Computed values

| Compound | Space group | System | Theory | Surface energy per unit area [J/m2] |
|---|---|---|---|---|
| CrNb₅O₆ (100) | P4/mmm, No. 123 | - | r²SCAN | 1.48 |
| TlCuF6 | Fm-3m | (311) surface | r²SCAN | 0.58 |